DFT results

compound & system & theory & remark & result \\
\hline
a-Al$_{2}$O$_{3}$/a-InGa$_{3}$Zn$_{2}$O$_{8}$ stack & interstitial H (charge +1; 0.9 Å into the amorphous InGa3Zn2O8 from the interface; nearest its centre are H at 0.0 Å, O at 1.0 Å and O at 1.9 Å) in a stack & PBEsol on HSE06 geometries & atoms' shifts narrowly missed their lab check; one small model of the interface & defect-induced initial-state O 1s CLS of a single atom at 1.0 Å from the centre of the defect 1.53 eV; defect-induced initial-state O 1s CLS of a single atom at 1.9 Å from the centre of the defect 0.44 eV; defect-induced initial-state O 1s CLS of a single atom at 2.2 Å from the centre of the defect 0.24 eV; defect-induced initial-state Al 2p CLS of a single atom at 2.3 Å from the centre of the defect 0.48 eV; defect-induced initial-state Zn 2p CLS of a single atom at 2.3 Å from the centre of the defect 0.57 eV; defect-induced Ga 2p BE shift without final-state effects (one atom 2.5 Å from the defect center, lower signed value of the 2 site types there) 0.28 eV \\
SiO2 on Si0.75Ge0.25(110) strained to Si & Si dangling bond (backed by three Si, a centre of the Pb family) with added F (charge 0; 0.1 Å into the Si0.75Ge0.25 from the interface; nearest its centre are F at 0.8 Å, Si at 0.8 Å and Si at 2.6 Å) in a stack & PBEsol on HSE06 geometries & atoms' shifts narrowly missed their lab check; one small model of the interface & defect-induced O 1s BE shift without final-state effects (one atom 3.3 Å from the defect center, lower signed value of the 2 site types there) -0.11 eV; initial-state O 1s BE shift due to the defect for the atom with the higher of 2 distinct values 3.3 Å from its center 0.00 eV; defect-induced O 1s BE shift without final-state effects (one atom 3.5 Å from the defect center, lower signed value of the 2 site types there) -0.09 eV; initial-state O 1s BE shift due to the defect for the atom with the higher of 2 distinct values 3.5 Å from its center 0.01 eV; mean initial-state Si 2p core-level shift (CLS) in binding energy due to the defect for 3 atoms at 3.7 Å from its centre -0.04 eV; defect-induced initial-state O 1s CLS of a single atom at 4.0 Å from the centre of the defect -0.01 eV \\